Computed values

1. Mo$_2$W [#2], external pressure of 10 GPa: r2SCAN longest distance from Mo to its first shell of neighbours 2.712 Å, change in volume -3.175 %
2. ReMo$_2$S$_4$Se$_2$ [#8]: r2SCAN+D3(BJ) lattice constant a 12.59 Å, lattice constant b 3.237 Å, lattice constant c 9.672 Å, density 6.527 g/cm³, mean distance to the nearest neighbour 2.414 Å, β of the conventional cell 120.9 °
3. Mg$_3$Ni$_6$V$_2$Ta [#65]: PBEsol formation energy -0.1 eV/atom
4. AlAg$_2$NaF$_6$ [#225], external pressure of 1.5 GPa: LDA hole mass (harmonic mean over directions) 3.422 m_e
5. SnAuNi$_2$ [#123]: SCAN density of states within about 0.2 eV of the Fermi level 0.519 states/eV per atom, mean Fermi velocity 4.252 10⁵ m/s
6. caesium uranyl chloride [#12]: r2SCAN static dielectric constant 6
7. CaCu$_2$SiS$_3$Se [#8]: r2SCAN mean distance from the Ca site to its 4 nearest neighbours 2.794 Å
8. Hg3ZnS2Se2 [P3m1], +0.5% uniaxial strain along [1-100]: PET-MAD-S 1.6 (machine-learned potential) volume 26 Å³/atom
9. MoTaSi$_2$C$_4$ [#156], P3m1 ordering, 30% unlike pairs: HSE06 theoretical band gap 0.0 eV
10. W$_5$V$_3$ [#229]: PBEsol+DMFT largest lasting moment of a d shell in the paramagnet 0.101 μB, largest instantaneous moment of a d shell 1.781 μB, mass enhancement of the quasiparticles 1.091
11. Hf3Co4Ga [P4/mmm]: PBEsol density 12.32 g/cm³, mean distance to the nearest neighbour 2.621 Å, lattice constant a 5.983 Å, lattice constant c 3.166 Å, mean distance from the Hf site to its 8 nearest neighbours 2.657 Å
12. CdZnTe$_2$ [#115], uniaxial strain ε = +3% along [110]: PBEsol hole mass (harmonic mean over directions) 0.154 m_e, energy relative to the unstrained cell 2.758 meV/atom, uniaxial stress, positive in tension 1.023 GPa
13. NaKPH [#156], uniaxial strain ε = +1.5% along [11$\bar{2}$0]: PET-OMat-S (machine-learned potential) volume 24 Å³/atom
14. Li$_4$OBr$_2$ [#139], under biaxial strain of +2% in the (110) plane, other dimensions fixed: r2SCAN-L theoretical smallest direct gap 5.124 eV
15. PtSnS$_3$Te [#156], uniaxial strain ε = +0.8% along [11$\bar{2}$0]: rev-vdW-DF2 volume 23 Å³/atom
16. CoRuNi2Cu8 [I4/mmm]: MACE-MPA-0 (machine-learned potential) volume 12 Å³/atom